Sn₅Ge₅Si₂ in Pm, monoclinic, Al_Ge center (next to 2 Ge and 2 Sn), 1 out of 10 | DFT (r2SCAN) | lattice constant a: 7.385 Å | lattice constant b: 4.248 Å | lattice constant c: 10.43 Å | mean distance from the doped site to its 4 nearest neighbours: 2.594 Å | change in volume per atom: 0.143 %